| formula | system | method | shortest adsorbate–surface Ta–Cu distance [Å] |
|---|---|---|---|
| Ta(OEt)5 adsorbed on bare Cu(111) | intact molecule, surface coverage 0.67 nm^-2 | rev-vdW-DF2 | 3.02 |